- Mo substituting for Si at the coincidence interface of tetragonal MoSi2(110) with O-terminated α-quartz SiO2(0001), one antisite atom per 1.59 nm², matched at 9:7 surface cells, rotated by 19°, SiO2 strained by 4.4% and 4%: GGA-PBEsol (remark: the same calculation in r2SCAN missed its lab check; an idealized interface, with no sites tried inside the SiO2; the partner has distorted; the fracture surfaces are metastable; the conductor would break within itself first; the bare oxygen-rich face may have a lower form) Rice-Wang change in the work of separation per antisite atom (negative if embrittling) (antisite atom on the MoSi2 fracture surface) -0.34 eV
- alpha-quartz silicon dioxide (space group P3221, #154), beryllium replacing silicon, charge -1, spin 1/2, about C1 symmetry, nucleus: Si with 4 O at 1.61 Å, 4.25 Å from the atom with the most spin: PBEsol on HSE06 geometries net spin on the atom (in its Voronoi cell) 0.001 electrons